First-principles data

Formula	System	Functional	Remark	Result
α-cristobalite SiO$_{2}$(101) with a single-silanol surface concentration of 4.9 × 10¹⁴ cm⁻²	reaction O-AlMe(OiPr)* + N2H4 → O-Al(OiPr)(NHNH2)* + CH4 (co-reactant's ligand exchange; following O-H* + AlMe2(OiPr) → O-AlMe(OiPr)* + CH4; the grafted Al is bonded to one O and one OH of the surface), lateral cell size 1.63 nm²	HSE06-D3(BJ)//r2SCAN+rVV10 with a ωB97M-V cluster correction	not checked against measurements; includes a rearrangement of the surface	energy of adsorption of the unreacted species (exothermic taken as negative) -0.93 eV
bare GaAs(110)	reaction InMe3 → InMe2* + Me* (dissociative adsorption), 1.35 nm² cell	r2SCAN+rVV10	not checked against measurements	precursor-state adsorption energy before reaction (negative = bound) -1.16 eV; reaction energy from separated reactants to product -1.81 eV
β-Si$_{3}$N$_{4}$(0001) functionalized with 6.0 NH$_{2}$ and 6.0 NH per square nanometer	reaction N-H* + B(NMe2)3 → N-B(NMe2)2* + HNMe2 (first ligand exchange), lateral cell size 1.50 nm²	RPBE//r2SCAN+rVV10	not checked against measurements	energy of adsorption of the unreacted species (exothermic taken as negative) 0.47 eV; E(separated products) − E(separated reactants) 0.68 eV; energy change on going from infinitely separated reactants to surface-bound products, before any desorb 0.89 eV; energy of desorption of the volatile reaction product -0.22 eV
hydroxylated monoclinic HfO2(-111), with 2.3 terminal OH, 2.3 bridging OH and 2.3 H2O per nm²	reaction O-H* + SiH3(NiPr2) → O-SiH3* + HNiPr2 (first ligand exchange), 1.31 nm² cell	r2SCAN+rVV10	not checked against measurements	precursor-state adsorption energy before reaction (negative = bound) -0.76 eV; energy of reaction between isolated reactants and isolated products -0.37 eV; ΔE$_{rxn}$ from the separated reactants to the separated products, at the most favourable site found -1.01 eV